Computed values

orthorhombic Sr(OH)2 (space group Pnma, #62), (101) slab, top layer half a plane of O, then 2 H | DFT (r2SCAN) | surface energy γ: 0.3 J m-2
C-type Sc2O3, B replacing O | DD-RSH-CAM | (2+/3+) CTL above the VBM: 4.75 eV | (2+/3+) CTL below the CBM: 2.54 eV | acceptor ionization energy (-/0): 5.27 eV | (-/0) CTL below the CBM: 2.02 eV | (3-/-) CTL above the VBM: 6.31 eV | (3-/-) CTL below the CBM: 0.98 eV